First-principles data

Task: estimate the MACE-MPA-0 (machine-learned potential) result for a (100)-oriented U2Fe2Sn surface (P4/mbm) (3.6 Å slab).
Answer: surface energy 1.5 J m⁻²